Calculations on a Ga atom (bonded to 4 O; 2.84 Å from the defect) at an O vacancy (charge +2; the missing O was bonded to 3 Ga; nearest metals Ga at 2.1 Å, Ga at 2.1 Å, Ga at 2.6 Å, Ga at 2.8 Å and Zn at 2.9 Å) in amorphous GaZnO_x (Ga/Zn = 2/1) with HSE06 on r2SCAN geometries (remark: such values missed their lab check; a learned potential made the glass) yield a ⁷¹Ga NMR quadrupolar coupling parameter C_Q of -19.3 MHz. With HSE06 on r2SCAN geometries, we obtain for a Ga atom (bonded to 4 O; 2.61 Å from the defect) at an O vacancy (charge +2; the missing O was bonded to 2 Ga and 1 Zn; nearest metals Zn at 2.0 Å, Ga at 2.3 Å, Ga at 2.6 Å, In at 3.0 Å and Ga at 3.7 Å) in In-Ga-Zn oxide (amorphous, 1:4:1 metal atomic ratio) (remark: such values missed their lab check; a learned potential made the glass; includes a lasting rearrangement of the glass) a ⁷¹Ga NMR quadrupolar coupling parameter C_Q of 24.4 MHz. With HSE06 on r2SCAN geometries, we obtain for a Ga atom (bonded to 4 O; 2.82 Å from the defect) at interstitial H (charge -1; as a hydroxyl; nearest metals Ga at 2.5 Å, Ga at 2.6 Å, Ga at 2.8 Å, Ga at 3.0 Å and Ga at 3.2 Å) in amorphous InGaO_x (In/Ga = 1/5) (remark: such values missed their lab check; a learned potential made the glass; metals trap two of the electrons, and in HSE06 such forms are almost never as stable as charge +1; includes a lasting rearrangement of the glass) a ⁷¹Ga NMR quadrupolar coupling parameter C_Q of 12.5 MHz.